CdZnTe2 [R3m]
functional: PBE+D3
hole mass (harmonic mean over directions): 0.152 m_e

GaBN2 [P3m1]
functional: DFT (PBEsol)
hole mass (harmonic mean over directions): 0.710 m_e
shear modulus (Hill average): 138.2 GPa
Young's modulus (Hill average): 349.1 GPa
elastic constant C11: 400.4 GPa
elastic constant C12: 163.3 GPa

Sn2Pt2S7Se [Cm], -1% uniaxial strain along [010]
functional: DFT (PBE)
hole mass (harmonic mean over directions): 0.719 m_e
energy relative to the unstrained cell: 0.607 meV/atom
uniaxial stress, positive in tension: -0.797 GPa

ordered Mg3As1.5P0.5 [R-3m]
functional: DFT-LDA
hole mass (harmonic mean over directions): 0.446 m_e

Zr2SSe3, sheet
functional: DFT (PBE)
hole mass (harmonic mean over directions): 0.192 m_e

K2SeBr6 [Fm-3m]
functional: DFT-LDA
remark: doubtful
hole mass (harmonic mean over directions): 0.875 m_e

MoSSe [Cm]
functional: vdW-DF2
hole mass (harmonic mean over directions): 0.868 m_e

ordered Cd0.75Zn0.25S0.25Se0.75 [Cm], +3% (001) biaxial strain
functional: DFT (PBEsol)
hole mass (harmonic mean over directions): 0.215 m_e
energy relative to the unstrained cell: 9.217 meV/atom
mean in-plane stress, positive in tension: 1.972 GPa